Task: estimate the PET-OMat-S (machine-learned potential) result for Co$_3$Ni$_2$Si$_{10}$ [#12].
Answer: ΔE$_f$ -0.4 eV per atom

Task: estimate the PBEsol result for MnFePd3Ni3 [P-4m2] (remark: doubtful: it includes the strain energy of another functional's geometry).
Answer: ΔE$_f$ -0.1 eV per atom

Q: What does PBE give for PdCuSn2 [P-3m1] (remark: doubtful: it includes the strain energy of another functional's geometry)?
A: The ΔE$_f$ is -0.3 eV per atom.

Q: What does PBE give for K$_2$LiOs$_2$O$_6$ [#148]?
A: The ΔE$_f$ is -1.3 eV per atom.

Task: estimate the PBE+U result for Tl4V2O7 [P-3m1].
Answer: ΔE$_f$ -1.8 eV per atom

Q: What does LAK give for SrBF$_4$I [#216]?
A: The ΔE$_f$ is -3.0 eV per atom.

Q: What does PBEsol give for K$_2$TeI$_6$ [#225]?
A: The ΔE$_f$ is -0.9 eV per atom.

Q: What does rev-vdW-DF2 give for Pb$_3$C$_2$Ge [#156]?
A: The ΔE$_f$ is 1.2 eV per atom.

Q: What does PBE give for ordered PbZr$_{0.5}$Ti$_{0.5}$O$_3$ [#25]?
A: The ΔE$_f$ is -2.4 eV per atom.

Q: What does PBE give for tetragonal rutile VO$_2$?
A: The ΔE$_f$ is -2.4 eV per atom.
In experiments on it, the formation enthalpy is -713 kJ/mol (tetragonal).

Task: estimate the PBEsol result for Ta$_2$Nb$_2$CN$_3$ [#8] (remark: doubtful: it includes the strain energy of another functional's geometry).
Answer: ΔE$_f$ -1.2 eV per atom

Task: estimate the PBE result for TiWCu$_3$Ni$_3$ [#25].
Answer: ΔE$_f$ 0.1 eV per atom